First-principles data

RhPt2Te6 [C2/m] by PET-OMAD-S (machine-learned potential) -> Hill shear modulus 23.72 GPa, Young's modulus (Voigt–Reuss–Hill average) 63.26 GPa